intermetallic Sc5RuAu4 (P4/mmm, tetragonal), Lu atom occupying a Sc lattice site (site 1 of 3), 20% Lu | DFT-r2SCAN | a 3.360 Å | lattice parameter c 16.95 Å | average of the 8 shortest interatomic distances from the doping site 3.021 Å | volume change per atom 2.154 %
intermetallic FeCo2 (R3m, rhombohedral), Mn atom occupying a Co lattice site (16-fold site), 1 in 16 | DFT-PBEsol | a 4.575 Å | lattice parameter c 11.04 Å | average of the 16 shortest interatomic distances from the doping site 2.717 Å | volume change per atom 0.614 %
intermetallic PtPd5Cu6 (C2/m, monoclinic), Au atom occupying a Cu lattice site (next to 6 Pd and 2 Pt), 1 in 18 | DFT-r2SCAN | a 4.251 Å | length of lattice vector b 12.76 Å | lattice parameter c 5.951 Å | average of the 8 shortest interatomic distances from the doping site 2.695 Å | volume change per atom 1.484 %
calcium copper arsenide (CaCu2As2) (P-3m1, trigonal) | DFT-r2SCAN | a 3.966 Å | lattice parameter c 7.013 Å | density 5.511 g/cm³ | mean NN distance 2.512 Å | shortest interatomic distance d_min 2.396 Å
Ca2CoC2N2 (Ibam, orthorhombic), Ga atom occupying a Co lattice site, 1 in 4 | DFT-r2SCAN | a 7.265 Å | length of lattice vector b 9.767 Å | lattice parameter c 5.076 Å | average of the 4 shortest interatomic distances from the doping site 2.070 Å | volume change per atom 2.909 %
Al8As5Sb3 (P1) | DFT-r2SCAN | a 4.149 Å | length of lattice vector b 9.264 Å | lattice parameter c 10.98 Å
intermetallic Ti6WAl5 (Cmmm, orthorhombic) | DFT-r2SCAN | a 4.106 Å | length of lattice vector b 12.51 Å | lattice parameter c 7.513 Å | density 5.217 g/cm³ | mean NN distance 2.760 Å | shortest interatomic distance d_min 2.729 Å
H2NiC2N4 (Pnnm), Sb substituting for Ni, 1 in 4 | DFT-r2SCAN | a 6.791 Å | length of lattice vector b 8.593 Å | lattice parameter c 3.359 Å | average of the 6 shortest interatomic distances from the doping site 2.383 Å | volume change per atom 8.082 %